Computed values

Q: What does HSE06 give for Ga$_5$Al$_3$AsSb$_7$ [Pmm2]?
A: The calculated E$_g$ (direct) is 1.033 eV.

Task: estimate the DD-r²SCANH result for Nb$_2$O$_5$ [C2/m] (strained +1.12% in shear between [100] and [010]).
Answer: calculated E$_g$ (direct) 5.255 eV
When unstrained Nb2O5 (orthorhombic, Pbam) is measured, the band gap is 3.5 eV.

Q: What does HSE06 give for Cu$_3$AsS$_3$Se [Cm] ((010) in-plane biaxial strain of -0.75%) (remark: doubtful)?
A: The calculated E$_g$ (direct) is 0.724 eV.

Task: estimate the DD-r²SCANH result for CaGa$_4$O$_7$ [C2/c] (uniaxial [010] strain of +1.5%, laterally clamped).
Answer: calculated E$_g$ (direct) 5.813 eV

Q: What does PBEsol+D3(BJ) give for C$_2$H$_4$Se$_2$ [Pna2$_1$]?
A: The calculated E$_g$ (direct) is 1.655 eV.

Task: estimate the mBEEF result for Cs$_2$GeCl$_5$Br [I4mm].
Answer: calculated E$_g$ (direct) 2.337 eV

Task: estimate the PBEsol result for Ge6SSe2Te3 [C2/m] (at 0.5 GPa) (remark: doubtful: the gap is so narrow that the bands may be crossed or inverted).
Answer: calculated E$_g$ (direct) 0.067 eV

Task: estimate the r2SCAN result for ordered Ge$_{1.5}$Si$_{1.5}$N$_4$ [R3] (-1.5% strain applied along the [0001] axis).
Answer: calculated E$_g$ (direct) 3.708 eV

Task: estimate the HSE06+D3(BJ) result for Se$_2$Br [C2/m].
Answer: calculated E$_g$ (direct) 1.566 eV

Q: What does r2SCAN give for Ag$_3$InGa$_2$Se$_6$ [I-4]?
A: The calculated E$_g$ (direct) is 0.687 eV.

Task: estimate the HISS result for GaAl$_3$P$_2$Sb$_2$ [Amm2].
Answer: calculated E$_g$ (direct) 1.418 eV

Task: estimate the HSE06 result for Mg3Zn3S2Se4 [P3m1].
Answer: calculated E$_g$ (direct) 2.847 eV

Task: estimate the HSE06 result for CaZnSeTe [R3m].
Answer: calculated E$_g$ (direct) 1.129 eV

Task: estimate the HSE06+D3(BJ) result for C$_6$H$_9$FO$_4$ [P2$_1$2$_1$2$_1$] (at 4 GPa) (remark: doubtful: the cell isn't fully relaxed).
Answer: calculated E$_g$ (direct) 5.950 eV

Task: estimate the B1WC result for ordered GeSe$_{0.25}$Te$_{0.75}$ [Cm].
Answer: calculated E$_g$ (direct) 0.882 eV

Q: What does rev-vdW-DF2 give for N$_2$O [Pnma] (at 8 GPa)?
A: The calculated E$_g$ (direct) is 5.347 eV.

Task: estimate the LDA result for Mg4HgPbSe4Te2 [Cm] (-1.5% biaxial strain in the (010) plane).
Answer: calculated E$_g$ (direct) 1.466 eV

Q: What does HSEsol give for CSe$_2$ [Pa-3] (at 2 GPa)?
A: The calculated E$_g$ (direct) is 2.872 eV and the directionally averaged hole effective mass (harmonic mean) is 0.788 m_e.

Task: estimate the PBEsol result for LaAuTe$_2$ [Pnnm].
Answer: calculated E$_g$ (direct) 1.278 eV

Q: What does HSE06 give for Ti$_2$CdI$_4$ [C2/m] ((001) in-plane biaxial strain of -0.8%)?
A: The calculated E$_g$ (direct) is 0.376 eV.

Task: estimate the HSE06@PBE result for KNaTa$_2$O$_6$ [Amm2] ((100) in-plane biaxial strain of +3%).
Answer: calculated E$_g$ (direct) 4.795 eV

Q: What does M06-SX give for CaMgP2Te3Se3 [P1]?
A: The calculated E$_g$ (direct) is 2.547 eV.

Q: What does MGGAC give for rhombohedral perovskite BiAlO$_3$?
A: The calculated E$_g$ (direct) is 3.631 eV.

Q: What does DD-PBE0 give for In$_3$VO$_7$ [R3m] ((0001) in-plane biaxial strain of +2%)?
A: The calculated E$_g$ (direct) is 4.967 eV.